DFT results

Task: estimate the DFT-PBEsol result for TaTiCo6 [Cmmm].
Answer: total magnetic moment per atom 0.63 μ_B/atom

Q: What does BLYP give for a (100) slab of LaNi2SbN [Cmcm] (5.6 Å film)?
A: The E_vac − E_F is 3.42 eV.

Q: What does PET-OMAD-S (machine-learned potential) give for a (100) slab of ordered In0.6Ga0.4P [I-4m2] (8.0 Å film)?
A: The γ_surf is 0.74 J/m².

Task: estimate the DFT-r2SCAN result for a (100) slab of Hf2Ga2Al [Fdd2] (7.0 Å film).
Answer: γ_surf 1.79 J/m²

Task: estimate the EAM (force field) result for MgTiTa [P4/nmm].
Answer: B_0 77 GPa

Task: estimate the DFT-HSE06 result for the (010) surface of Zr2Ta2MoC5 [Imm2] (4.5 Å film) (remark: doubtful).
Answer: D(E) averaged from about 0.2 eV below to about 0.2 eV above E_F 0.206 states/eV per atom

Q: What does DFT (LDA) give for Bi substituting for In in D019 Ti3In [P63/mmc] (1 in 6) (remark: doubtful: it includes the strain energy of another functional's geometry)?
A: The substitution energy E_sub is -0.06 eV.

Q: What does DFT-PBEsol give for a (110) slab of LiGaO2 [I-42d] (7.9 Å film)?
A: The VBM depth below vacuum is 6.31 eV.

Q: What does TM give for NaCa3Bi2H [Immm] (remark: doubtful: it includes the strain energy of another functional's geometry)?
A: The enthalpy of formation is -0.78 eV atom⁻¹.

Q: What does DFT-PBEsol give for substitutional Pb on the Sb site in Y5Sb3 [P6_3/mcm] (1 in 12)?
A: The D(E) averaged from about 0.4 eV below to about 0.4 eV above E_F is 0.780 states/eV per atom.

Task: estimate the DFT-HSE06 result for SrHfO3 [Cmcm].
Answer: volumetric mass density 4.989 g/cm3, average nearest-neighbor distance 2.036 Å, a-axis length 5.923 Å, b lattice parameter 12.34 Å, lattice constant c 5.720 Å and average bond length from Sr to its 5 closest atoms 2.486 Å
Experiment gives SrHfO3 (orthorhombic perovskite, Pnma) a density of 7.6 g/cm³.

Q: What does DFT-HSE06 give for Sr2PdCu4Sb3 [C222]?
A: The D(E) averaged from about 0.4 eV below to about 0.4 eV above E_F is 0.225 states/eV per atom.

Q: What does SCAN+rVV10 give for MgZnSiGeP4 [I-4]?
A: The hole effective mass (harmonic mean over directions) is 0.348 mₑ and the formation energy referenced to the I-4 phases of MgZnSi2P4 and MgZnGe2P4 is 1.579 meV per atom.

Task: estimate the DFT-PBEsol result for substitutional Zr on the Nb site in NbMoRuC [P-6m2] (1 in 8).
Answer: substitution energy E_sub -0.20 eV

Q: What does RS-DDH give for In substituting for Tl in TlHCl2 [P21/m] (1 in 8)?
A: The calculated maximum gap around the Fermi energy is 4.856 eV and the calculated energy gap between occupied and unoccupied states is 4.856 eV.

Task: estimate the DFT-HSE06 result for substitutional Ba on the La site (8-fold site) in La4IrO7 [C2/m] (1 in 12).
Answer: substitution energy E_sub 3.30 eV